DFT results

formula & symmetry & functional & result \\
\hline
Sc4ZrRh & P4/mmm & r2SCAN meta-GGA & scandium 3d density of states at the Fermi energy per eV per scandium atom 0.84; zirconium 4d density of states at the Fermi energy per eV per zirconium atom 1.15; rhodium 4d density of states at the Fermi energy per eV per rhodium atom 0.42 \\
monoclinic Pt4GaSi3 & Pm & r2SCAN meta-GGA & platinum 5d density of states at the Fermi energy per eV per platinum atom 0.18; gallium 4s density of states at the Fermi energy per eV per gallium atom 0.049; gallium 4p density of states at the Fermi energy per eV per gallium atom 0.13; silicon 3p density of states at the Fermi energy per eV per silicon atom 0.15 \\